Simulation summary

formula	space group	method	formation energy from the elements [eV atom⁻¹]
PbSb3OSe2S2F	C2/m	r2SCAN+rVV10	-0.86
Hf2NbAl	Cmcm	r2SCAN	-0.24